Compound; Space group; Case; Functional; Remark; Result
Pt2SnPdSe8; P-1; -; r2SCAN; -; average DOS within approximately ±0.4 eV of the Fermi level 0.178 states/eV per atom
Ga2AlNAs2; Cm; -; HSEsol; -; average DOS within approximately ±0.4 eV of the Fermi level 0.054 states/eV per atom
CaPt3Al2; P6/mmm; -; PBEsol; doubtful; average DOS within approximately ±0.4 eV of the Fermi level 0.264 states/eV per atom
Ca6AgAuAl4; I4/mmm; on the lattice of Ca6AgAuIn4; PBEsol; -; average DOS within approximately ±0.4 eV of the Fermi level 0.557 states/eV per atom
Gd3YIr6Ga2; R3m; -; PBEsol; -; "average DOS within approximately ±0.4 eV of the Fermi level 0.639 states/eV per atom; electron spin polarization in an energy window around E_F -1.11 %; Γ-point frequency of the computational cell's topmost phonon branch 277.4 1/cm; maximum atom-resolved spin moment 6.982 Bohr magnetons; mixing energy relative to Y2Ir3Ga and Gd2Ir3Ga in the R-3m structure 0.482 meV per atom"
HfZrTaCu; I4/mmm; -; HISS; -; "average DOS within approximately ±0.4 eV of the Fermi level 0.649 states/eV per atom; Γ-point frequency of the computational cell's topmost phonon branch 200.5 1/cm"
fluorite-type AuIn2; -; -; LDA; -; average DOS within approximately ±0.4 eV of the Fermi level 0.322 states/eV per atom
Ni5AuSn6; R-3; -1.5% biaxial strain in the (0001) plane; OFR2; -; average DOS within approximately ±0.4 eV of the Fermi level 0.479 states/eV per atom
Ba2CuO3; Immm; -; LDA; -; average DOS within approximately ±0.4 eV of the Fermi level 0.131 states/eV per atom
LuBiO2; R-3m; -; optPBE-vdW; -; average DOS within approximately ±0.4 eV of the Fermi level 0.165 states/eV per atom
L11 PdAg; R-3m; -; r2SCAN; -; "average DOS within approximately ±0.4 eV of the Fermi level 0.707 states/eV per atom; Γ-point frequency of the computational cell's topmost phonon branch 179.1 1/cm"
ScMn2Si2; I4/mmm; -; SCAN+rVV10; -; "average DOS within approximately ±0.4 eV of the Fermi level 0.516 states/eV per atom; electron spin polarization in an energy window around E_F -20.82 %; maximum atom-resolved spin moment 2.369 Bohr magnetons"
Zr8LiPdAg2; I4/mmm; -; HSE06; -; "average DOS within approximately ±0.4 eV of the Fermi level 0.482 states/eV per atom; Γ-point frequency of the computational cell's topmost phonon branch 411.7 1/cm; mixing energy relative to Zr4PdAg and Zr4LiAg in the P4/mmm structure -10.77 meV per atom"
Ag3SbTe4; C2/m; -; HSE06; -; average DOS within approximately ±0.4 eV of the Fermi level 0.353 states/eV per atom
CuPtSn8; C222; -; PBEsol; -; "average DOS within approximately ±0.4 eV of the Fermi level 0.398 states/eV per atom; Γ-point frequency of the computational cell's topmost phonon branch 160.3 1/cm; mixing energy relative to PtSn4 and CuSn4 in the Ccce structure 4.997 meV per atom"
Sn3C2Ge; Cm; -; PBEsol; -; "average DOS within approximately ±0.4 eV of the Fermi level 0.115 states/eV per atom; Γ-point frequency of the computational cell's topmost phonon branch 562.4 1/cm"
Ba2F5; Ibam; -; r2SCAN; -; average DOS within approximately ±0.4 eV of the Fermi level 0.989 states/eV per atom
PtAl; P4/nmm; -; PBEsol; -; average DOS within approximately ±0.4 eV of the Fermi level 0.288 states/eV per atom
Mg4NiRh; P2/m; -; PBEsol; -; "average DOS within approximately ±0.4 eV of the Fermi level 0.407 states/eV per atom; Γ-point frequency of the computational cell's topmost phonon branch 328.8 1/cm; mixing energy relative to Mg2Rh and Mg2Ni in the I4/mmm structure 0.015 meV per atom"
CSn3; P3m1; -; r2SCAN; -; average DOS within approximately ±0.4 eV of the Fermi level 0.321 states/eV per atom
ZrPtZnIn; Imm2; -; HSE06; -; average DOS within approximately ±0.4 eV of the Fermi level 0.300 states/eV per atom
ZrSc2Pt3Pd3In3; Imm2; -; PBEsol; -; "average DOS within approximately ±0.4 eV of the Fermi level 0.515 states/eV per atom; Hill shear modulus 38.15 GPa; Young's modulus (Voigt–Reuss–Hill average) 105.8 GPa; Γ-point frequency of the computational cell's topmost phonon branch 226.5 1/cm; Poisson's ratio (Hill) 0.386; longitudinal wave velocity of the polycrystalline aggregate 4.235 km s⁻¹"
VAu5; P2/m; -; vdW-DF2; -; "average DOS within approximately ±0.4 eV of the Fermi level 0.655 states/eV per atom; maximum atom-resolved spin moment 2.317 Bohr magnetons"
ordered AgGe2Sb2.5As0.5; Cm; -; HSE06; -; average DOS within approximately ±0.4 eV of the Fermi level 0.117 states/eV per atom